Calculated properties

[HSE] alpha-quartz silica, sulfur-on-oxygen substitution adjacent to sodium in an interstitial position (remark: S_O–Na_i(+3) may not be converged; the host may rearrange around S_O–Na_i(+3); S_O(+2) may not be converged; the host may rearrange around S_O(+2)): pair binding energy for p-type limit, EF = Ev (positive if bound) = -1.75 eV